Computed values

- TeSe$_{3}$O$_{8}$ [Pm, No. 6], +2% uniaxial strain along [010], other dimensions held: r2SCAN+D3(BJ) mean nearest-neighbour distance 1.721 Å, shortest Se–neighbor distance in the first coordination shell 1.627 Å, longest Se bond length in the first coordination shell 1.829 Å
- ordered In$_{0.4}$Ga$_{0.6}$P$_{0.8}$Sb$_{0.2}$ [Cm, No. 8], on the lattice of In2Al3P4Sb: DFT (r2SCAN) mean nearest-neighbour distance 2.429 Å, average nearest-neighbor distance at the 4-coordinate Ga site 2.434 Å
- In5GaAl2N4As4 [Pm], on the lattice of In5GaAl2N4P4: DFT (r2SCAN) mean nearest-neighbour distance 2.110 Å, average nearest-neighbor distance at the 4-coordinate As site 2.426 Å
- Fe$_{4}$CoZn$_{5}$ [P4/mmm, No. 123], on the lattice of Fe4CoAl5: DFT-PBEsol mean nearest-neighbour distance 2.452 Å, average nearest-neighbor distance at the 8-coordinate Zn site 2.460 Å
- ordered MgSi$_{0.25}$Ge$_{0.75}$P$_{0.5}$As$_{1.5}$ [P1, No. 1], +1.5% uniaxial strain along [001], other dimensions held: DFT (r2SCAN) mean nearest-neighbour distance 2.413 Å, shortest As–neighbor distance in the first coordination shell 2.364 Å, longest As bond length in the first coordination shell 2.664 Å
- Pt$_{2}$FeNi$_{2}$Si$_{2}$ [C2/m, No. 12], spins up-up-down: DFT-PBEsol mean nearest-neighbour distance 2.358 Å
- WCu5 [Amm2], -4.5% biaxial strain in the (100) plane, other dimensions held: DFT (r2SCAN) mean nearest-neighbour distance 2.404 Å, shortest W–neighbor distance in the first coordination shell 2.406 Å, longest W bond length in the first coordination shell 2.590 Å
- NbGeO4 [Cmmm], +2% biaxial strain in the (001) plane, other dimensions held: DFT (r2SCAN) mean nearest-neighbour distance 1.949 Å, shortest Nb–neighbor distance in the first coordination shell 2.062 Å, longest Nb bond length in the first coordination shell 2.069 Å
- InAl$_{2}$N$_{2}$As [P3m1, No. 156], on the lattice of InAl2N2P: DFT (r2SCAN) mean nearest-neighbour distance 2.041 Å, average nearest-neighbor distance at the 4-coordinate As site 2.322 Å
- MgCu8 [I4/mmm], on the lattice of MgZn8: DFT (r2SCAN) mean nearest-neighbour distance 2.616 Å, average nearest-neighbor distance at the 12-coordinate Cu site 2.752 Å
- C5H5NTe3 [P-1], +2.4% biaxial strain in the (001) plane, other dimensions held: r2SCAN+D3(BJ) mean nearest-neighbour distance 1.395 Å, shortest C–neighbor distance in the first coordination shell 1.087 Å, longest C bond length in the first coordination shell 1.487 Å
- Mg3MnO4 [Pmmm], +1.6% biaxial strain in the (010) plane, other dimensions held: DFT-PBEsol mean nearest-neighbour distance 2.124 Å, shortest Mn–neighbor distance in the first coordination shell 2.129 Å, longest Mn bond length in the first coordination shell 2.216 Å
- Ta2MnPt9 [P4/mmm], on the lattice of Zr2MnPt9: DFT (r2SCAN) mean nearest-neighbour distance 2.757 Å, average nearest-neighbor distance at the 12-coordinate Ta site 2.808 Å
- ZrIr$_{6}$Al [P4/mmm, No. 123], +2% uniaxial strain along [001], other dimensions held: DFT (r2SCAN) mean nearest-neighbour distance 2.732 Å, shortest Ir–neighbor distance in the first coordination shell 2.718 Å, longest Ir bond length in the first coordination shell 2.830 Å
- CaRh$_{2}$O$_{6}$ [P$\bar{3}$1m, No. 162], on the lattice of SrRh2O6: DFT (r2SCAN) mean nearest-neighbour distance 2.024 Å, average nearest-neighbor distance at the 6-coordinate Ca site 2.486 Å
- BaKBiTe$_{3}$ [P2$_{1}$/m, No. 11], on the lattice of BaAgBiTe3: DFT (r2SCAN) mean nearest-neighbour distance 3.128 Å, average nearest-neighbor distance at the 6-coordinate K site 3.289 Å